ωB97M-V//ωB97X-D3(BJ) run on reaction SiH(OH)(g) + e⁻ → SiH(g) + OH⁺(g) + 2e⁻ (remark: not checked against measurements) finished: reaction threshold energy from thermochemistry at 0 K = 18.15 eV
PBE0-D3(BJ)//ωB97X-D3(BJ) run on gas-phase dissociative electron attachment e⁻ + SiH(OEt)3 → Si(OEt)3⁻ + H (remark: not checked against measurements) finished: reaction threshold energy from thermochemistry at 0 K = 2.57 eV
r²SCAN-D4//ωB97X-D3(BJ) run on reaction GeCl2(NH2)(g) + e⁻ → GeCl2(g) + NH2⁺(g) + 2e⁻ (remark: not checked against measurements) finished: reaction threshold energy from thermochemistry at 0 K = 12.75 eV
PBE0-D3(BJ)//ωB97X-D3(BJ) run on gas-phase dissociative ionization e⁻ + Hf(MeCp)2Me → Hf(MeCp)2⁺ + CH3 + 2 e⁻ (remark: not checked against measurements) finished: reaction threshold energy from thermochemistry at 0 K = 8.29 eV
ωB97M-V//ωB97X-D3(BJ) run on dissociation of an isolated PbH3 molecule into PbH2 and H⁻ upon capture of a free electron (remark: not checked against measurements) finished: reaction threshold energy from thermochemistry at 0 K = 0.60 eV
r²SCAN-D4//ωB97X-D3(BJ) run on gas-phase electron-impact dissociative ionization e + SF4Br → SF3Br⁺ + F + 2e (remark: not checked against measurements; a species has a lower, rearranged form; the neutral has a lower form) finished: reaction threshold energy from thermochemistry at 0 K = 11.66 eV
CCSD(T)//ωB97X-D3(BJ) run on gas-phase electron-impact dissociative ionization ScCl2I + e⁻ → Cl⁺ + ScClI + 2e⁻ (remark: not checked against measurements) finished: reaction threshold energy from thermochemistry at 0 K = 18.25 eV
CCSD(T)//ωB97X-D3(BJ) run on gas-phase dissociative ionization e⁻ + SiCl(OEt) → SiCl⁺ + OEt + 2 e⁻ (remark: not checked against measurements; a structure keeps a stray imaginary mode) finished: reaction threshold energy from thermochemistry at 0 K = 12.15 eV
B2GP-PLYP-D3(BJ)//ωB97X-D3(BJ) run on gas-phase dissociative electron attachment e⁻ + TaF5(SMe2) → TaF4(SMe2) + F⁻ (remark: not checked against measurements) finished: reaction threshold energy from thermochemistry at 0 K = 2.91 eV
ωB97M-V//ωB97X-D3(BJ) run on dissociative electron capture by gaseous CH2FCN to give CHFCN⁻ and atomic hydrogen, parent molecule: fluoroacetonitrile (remark: not checked against measurements) finished: reaction threshold energy from thermochemistry at 0 K = 2.31 eV
ωB97M-V//ωB97X-D3(BJ) run on gas-phase electron-impact dissociative ionization e + AlOI → AlI⁺ + O + 2e (remark: not checked against measurements) finished: reaction threshold energy from thermochemistry at 0 K = 13.05 eV
B2GP-PLYP-D3(BJ)//ωB97X-D3(BJ) run on dissociative electron attachment to gas-phase YH2(OH) forming OH⁻ and YH2 (remark: not checked against measurements) finished: reaction threshold energy from thermochemistry at 0 K = 3.90 eV
PBE0-D3(BJ)//ωB97X-D3(BJ) run on gas-phase dissociative ionization e⁻ + TiF4(OMe2) → TiF3(OMe2)⁺ + F + 2 e⁻ (remark: not checked against measurements) finished: reaction threshold energy from thermochemistry at 0 K = 12.24 eV
PBE0-D3(BJ)//ωB97X-D3(BJ) run on gas-phase ion-pair formation e⁻ + Mg(NH2)(OtBu) → Mg(OtBu)⁺ (rearranged) + NH2⁻ + e⁻ (remark: not checked against measurements) finished: reaction threshold energy from thermochemistry at 0 K = 9.92 eV
ωB97M-V//ωB97X-D3(BJ) run on gas-phase ion-pair formation e⁻ + RuCp(allyl)(CO) → RuCp(allyl)⁻ + CO⁺ + e⁻ (remark: not checked against measurements) finished: reaction threshold energy from thermochemistry at 0 K = 15.50 eV
PBE0-D3(BJ)//ωB97X-D3(BJ) run on the gas-phase dissociative ionization e⁻ + InMe2(CH2tBu) → InMe2⁺ + CH2tBu + 2 e⁻ (remark: not checked against measurements) finished: reaction threshold energy from thermochemistry at 0 K = 8.29 eV
B2GP-PLYP-D3(BJ)//ωB97X-D3(BJ) run on gas-phase dissociative electron attachment e⁻ + nOctSH → CH3CH2CH2CH2CH2CH2CH2CH2⁻ + SH, parent molecule: 1-octanethiol (remark: not checked against measurements) finished: reaction threshold energy from thermochemistry at 0 K = 3.13 eV
CCSD(T)//ωB97X-D3(BJ) run on the gas-phase dissociative electron attachment e⁻ + SiCl3(NH2) → SiCl2(NH2) + Cl⁻ (remark: not checked against measurements) finished: reaction threshold energy from thermochemistry at 0 K = 1.24 eV
r²SCAN-D4//ωB97X-D3(BJ) run on e + GeCl2(pyridine) → GeCl(pyridine) + Cl⁻ (dissociative attachment, gas phase), py: pyridine (remark: not checked against measurements) finished: reaction threshold energy from thermochemistry at 0 K = 0.34 eV
ωB97M-V//ωB97X-D3(BJ) run on gas-phase dissociative electron attachment e⁻ + Zr(vinyl)(OMe)3 → Zr(OMe)3⁻ + C2H3 (remark: not checked against measurements) finished: reaction threshold energy from thermochemistry at 0 K = 3.19 eV
r²SCAN-D4//ωB97X-D3(BJ) run on reaction Sn(SH)4(g) + e⁻ → Sn(SH)3⁺(g) + SH⁻(g) + e⁻ (remark: not checked against measurements) finished: reaction threshold energy from thermochemistry at 0 K = 7.81 eV
PBE0-D3(BJ)//ωB97X-D3(BJ) run on the gas-phase dissociative ionization e⁻ + POBr2 → POBr + Br⁺ + 2 e⁻ (remark: not checked against measurements) finished: reaction threshold energy from thermochemistry at 0 K = 13.08 eV
B2GP-PLYP-D3(BJ)//ωB97X-D3(BJ) run on gas-phase ion-pair formation e⁻ + Nb(OEt)3 → Nb(OEt)2⁺ + OEt⁻ + e⁻ (remark: not checked against measurements) finished: reaction threshold energy from thermochemistry at 0 K = 9.09 eV
B2GP-PLYP-D3(BJ)//ωB97X-D3(BJ) run on the gas-phase dissociative ionization e⁻ + SiF2(SH) → SiF2 + SH⁺ + 2 e⁻ (remark: not checked against measurements) finished: reaction threshold energy from thermochemistry at 0 K = 12.06 eV